Simulation summary

1. wurtzite ZnS, initial structure: wurtzite: PBE0@PBE theoretical VBM–CBM gap 4.0 eV [expt.: band gap = 3.91 eV (2H, 2 K, gap at Gamma)]
2. Sn₂KCsBr₆ in P4/mmm, tetragonal: HSE06@PBE theoretical VBM–CBM gap 0.9 eV
3. GaSc₂N₃ in P-3m1, trigonal, biaxial ε∥ = -0.5%, (0001) plane: SCAN theoretical VBM–CBM gap 1.2 eV
4. BiSbSeTe₂ in R3m, rhombohedral, (0001) in-plane biaxial strain of +3.6%, no out-of-plane cell relaxation: PBE0@PBE (remark: doubtful: the step to a band edge, which was taken from another method's bands, may not hold here) theoretical VBM–CBM gap 0.2 eV
5. GeSi₃ in Imm2, orthorhombic, biaxial ε∥ = +1.5%, (010) plane: PBE0@PBE theoretical VBM–CBM gap 1.5 eV
6. SiZr₂GeO₈ in P-4m2, tetragonal: DFT-PBEsol theoretical VBM–CBM gap 1.5 eV
7. GaInAs₂ in Cm, monoclinic, +1.6% uniaxial strain parallel to [010]: DFT-PBE (remark: doubtful: the gap is so narrow that the bands may be crossed or inverted) theoretical VBM–CBM gap 0.0 eV [expt.: unstrained Ga0.5In0.5As (alloy, F-43m): band gap = 0.81 eV]
8. wurtzite CdS in P6₃mc, hexagonal, -0.8% uniaxial strain parallel to [11-20]: PBE0 theoretical VBM–CBM gap 2.7 eV [expt.: unstrained CdS (wurtzite, P63mc): band gap = 2.42 eV (at Γ)]